Simulation summary

SevenNet-0 (machine-learned potential) gives C₃MoTa₂V in R3m, rhombohedral (remark: without LO-TO splitting) an ω_max(Γ) of 641 cm⁻¹.
r²SCAN gives AgCuHgS₄Sn in I4̄, tetragonal (biaxial ε_∥ = +1.5%, (001) plane) a softest optical mode frequency at q = 0 (negative if unstable) of 32.85 cm⁻¹.